Computed values

| formula | space group | system | theory | remark | specific surface energy [J m⁻²] |
|---|---|---|---|---|---|
| orthorhombic SOF2 (110) surface | No. 31 | - | r2SCAN+rVV10 | - | 0.09 |
| monoclinic Ta2TeO8 (11-1) surface | No. 14 | - | r²SCAN | - | 1.15 |
| tetragonal Nb2Fe2SnTe (100) surface | No. 115 | spin polarization neglected | r2SCAN+rVV10 | may be polar | 2.35 |
| Zn2GeSiAs4 | Pc | (110) surface | r²SCAN | may be polar | 0.65 |
| Fe5AlS8 | F-43m | (100) surface, no spin | PBEsol | - | 0.68 |
| orthorhombic Mo6B5 (101) surface | No. 38 | - | PBEsol | - | 3.37 |
| orthorhombic AgScO2 (210) surface | No. 33 | - | r²SCAN | perhaps lowered by a distortion | 0.97 |
| Fe7Ga5Al19 | R-3 | (11-23) surface, no spin | r²SCAN | perhaps lowered by a distortion | 1.56 |
| trigonal ErMg2SeS2 (10-11) surface | No. 164 | - | r²SCAN | - | 0.61 |
| trigonal CsLu4Ga3Sn2O15 (0001) surface | No. 143 | - | r²SCAN | may be polar | 0.49 |
| monoclinic Cs3AsTe3 (021) surface | No. 15 | - | r2SCAN+rVV10 | - | 0.30 |
| tetragonal CsZn2Bi2 (103) surface | No. 139 | - | r²SCAN | - | 0.27 |
| orthorhombic CaSmFeO4 (113) surface | No. 39 | - | r2SCAN+U | - | 1.25 |
| rhombohedral NaSc3S4 (01-18) surface | No. 166 | - | PBEsol | - | 0.54 |
| LaPd4Au | F-43m | (311) surface | r²SCAN | - | 1.37 |
| ScGe2 | Cmcm | (101) surface | r²SCAN | - | 1.10 |
| arsenopyrite-type FeAsSe (100) surface | - | spin polarization neglected | r²SCAN | - | 0.96 |
| tetragonal Rh2B (210) surface | No. 136 | - | r²SCAN | perhaps lowered by a distortion | 1.87 |
| WC-type RuB (21-31) surface | - | - | r²SCAN | - | 3.05 |
| orthorhombic LiGa6Si (011) surface | No. 74 | - | r2SCAN+rVV10 | - | 0.91 |
| trigonal HgAs2 (0001) surface | No. 164 | - | r²SCAN | - | 0.07 |
| rhombohedral CsAu3 (0001) surface | No. 166 | - | r2SCAN+rVV10 | - | 0.42 |
| Zn3WN4 | P-43m | (111) surface | r²SCAN | may be polar | 1.51 |
| rhombohedral La3GaO6 (0001) surface | No. 148 | - | PBEsol | - | 0.85 |
| Ge3SiO8 | Cmmm | (110) surface | r²SCAN | - | 1.21 |
| rhombohedral WSb6O12 (11-20) surface | No. 148 | - | r²SCAN | - | 0.10 |
| cubic Y3MgN (210) surface | No. 221 | - | r²SCAN | - | 1.30 |
| rhombohedral BaTiO3 (11-20) surface | - | - | r²SCAN | - | 1.16 |
| monoclinic SiO(O2) | No. 15 | (22-1)-oriented surface | r²SCAN | - | 0.11 |
| tetragonal La2YMg2 (001) surface | No. 139 | - | PBEsol | - | 0.89 |
| monoclinic CdZnAs4 (210) surface | No. 14 | - | r²SCAN | - | 0.45 |
| BiGeO4 | I41/a | (112) surface | r2SCAN+rVV10 | - | 0.62 |